DFT results

| crystal | space group | case | theory | result |
|---|---|---|---|---|
| GaAl<sub>5</sub>P<sub>3</sub>As<sub>3</sub> | P3m1 | neutral P<sub>i</sub> center, 48-atom cell | hybrid DFT (HSE06) | theoretical E<sub>gap</sub> (HOMO-LUMO) 0.000 eV |
| MoSSe | P3m1 | neutral Mo interstitial, 36-atom cell | PBE+D3(BJ) | theoretical E<sub>gap</sub> (HOMO-LUMO) 0.000 eV |
| LiBSiO<sub>4</sub> | I-4 | Ni<sub>B</sub> center, 1 in 5 | PBE0 | theoretical E<sub>gap</sub> (HOMO-LUMO) 4.387 eV; M<sub>tot</sub> per cell 3 μB; maximum spin magnetic moment on a single atom 2.068 μB |
| BaSrTi<sub>2</sub>O<sub>6</sub> | Cm | N<sub>O</sub> center (site 4 of 4), 16.7% N | hybrid DFT (HSE06) | theoretical E<sub>gap</sub> (HOMO-LUMO) 0.000 eV; M<sub>tot</sub> per cell 1 μB; maximum spin magnetic moment on a single atom 0.578 μB |